First-principles data

Calculations on CoMgF4 (space group I4_1md) with r2SCAN+U yield a gap slope with pressure of -13.3 meV/GPa, a calculated gap slope with log volume of 1.46 eV, a calculated least direct gap slope with log volume of 1.32 eV, a log moment slope with log volume of 0.02 and a hydrostatic bulk modulus of 109 GPa.